Computed values

We ran r2SCAN+rVV10 on monolayer Al2SSe2 in the α-In2Se3 structure with atomic sequence S–Al–Se–Al–Se from bottom to top (the polar form is the one with its fourfold metal below, uniform polarization reversal at fixed lattice, starting with the fourfold metal below and sixfold above, s is the path length over all atoms) (remark: not checked against measurements) and found that its z of the middle anion minus the mean metal z at s = 0.35 Å is 0.34 angstrom, its z of the middle anion minus the mean metal z at s = 0.69 Å is 0.31 angstrom, its z of the middle anion minus the mean metal z at s = 1.05 Å is 0.27 angstrom, its z of the middle anion minus the mean metal z at s = 1.4 Å is 0.21 angstrom, its z of the middle anion minus the mean metal z at s = 1.75 Å is 0.14 angstrom and its z of the middle anion minus the mean metal z at s = 2.12 Å is 0.06 angstrom.